First-principles data

| Crystal | System | Theory | Remark | Relative energy referenced to the average of the two adjacent charge states (if positive, not stable at any Fermi level) [eV] |
|---|---|---|---|---|
| a-InGaZnO₄ | O vacancy (charge +1; the missing O was bonded to 1 In and 3 Zn; nearest metals Zn at 2.0 Å, In at 2.1 Å, Zn at 2.2 Å, Zn at 2.5 Å and Zn at 3.4 Å) | HSE | not checked against measurements; a learned potential made the glass; it may ionize in a larger cell | 0.66 |